Computed values

1. Mn3TiO6 in R3: LDA (remark: doubtful: it includes the strain energy of another functional's geometry) ΔEf -2.3 eV/atom
2. ordered InSe0.25S0.75 in P-3m1: r2SCAN+D3(BJ) mh* (harmonic average over directions) 0.321 mₑ
3. Co17YSm in R3m: GGA-PBE V/N 13 Å³ per atom
4. CaMgF4 in P4/mmm: HSE06@PBE calculated smallest direct gap 8.395 eV